W2TiSe4Te2 in P3m1, on the lattice of W2CrSe4Te2 by PBEsol+SOC → density of states within about 0.2 eV of the Fermi level 0.456 states/eV per atom
BaIrCoB2 in I-4m2 by vdW-DF-cx → volume 16.0 Å³/atom